With r2SCAN+rVV10, we obtain for Fe_Ir in A15 Nb3Ir (1/8 substitution) a density of states within about 0.4 eV of the Fermi level of 0.679 states/eV per atom.

Calculations on Zn_Al (site 6 of 10) in Ag3Al5 [P3m1, no. 156] (3.33% Zn doping) with DFT-LDA yield a density of states within about 0.4 eV of the Fermi level of 0.352 states/eV per atom.

With WC, we obtain for Ta_Ru^{×} (next to 10 Ru and 2 Ta) in TaRu5 [C2/c, no. 15] (36-atom host supercell, Ru-rich regime) (remark: doubtful: it includes the strain energy of another functional's geometry) a defect formation energy of 0.02 eV.

Calculations on W_Nb in NbAsTe [C2/m, no. 12] (1/10 substitution) with PET-MAD-S 1.6 (machine-learned potential) yield a substitution energy of 2.13 eV.

Calculations on Rb2CuAgZn2S4 [C2/m, no. 12] with HSE yield an energy of formation of -0.87 eV per atom.

With r²SCAN, we obtain for Nb substituting for Co in V3Co [Pm-3n] (1 in 8) a density of states within about 0.4 eV of the Fermi level of 0.929 states/eV per atom.

With r²SCAN, we obtain for Ti_Ge in GeSb2Te4 (GST-124) [R3m, no. 160] (1/7 substitution) a net spin moment of the cell of 2 μB and a largest spin moment on one atom of 1.444 μB.

Calculations on Cu substituting for Pd in Sc2Pd2Ge [C2/c] (1 in 12) with r²SCAN yield a density of states within about 0.4 eV of the Fermi level of 0.497 states/eV per atom.